formula; space group; case; theory; remark; result
Ti2Se3; P21/m; (010) surface, 8.8 Å film; GGA-PBEsol; -; work function φ 4.7 eV
ZnCs4As2 (11-20); R-3m, rhombohedral; 6.2 Å film; r²SCAN; -; surface energy γ 0.2 J/m2
In5AlAs3Sb3; Pm; Cd substituting for In (site 4 of 5), 1 in 10; r²SCAN; -; "unit-cell parameter a 7.671 Å; b 4.405 Å; cell parameter along the c axis 10.87 Å; mean dopant–neighbour distance over the 4 closest atoms 2.706 Å; ΔV/V (per-atom volumes) -0.339 %"
Ti5Ni6Al; Immm; (001) surface, 12.0 Å film; vdW-DF2; -; work function φ 4.2 eV
CuNiS4; C2/c, monoclinic; free-standing 2D crystal, 1 layer; rVV10; -; cleavage energy Ecl 0.3 J/m2
InGa3Al4P8; P1; -; r²SCAN+rVV10; -; "theoretical width of the largest electronic gap close to EF 1.722 eV; theoretical energy separation between the highest filled and lowest empty states 1.722 eV"
Al2AsSb; Amm2; (110) surface, 7.7 Å film; HSE06; -; work function φ 4.5 eV
Mo2Ta; P4/mmm, tetragonal; -; vdW-DF3-opt1; doubtful: it includes the strain energy of another functional's geometry; heat of formation -0.2 eV per atom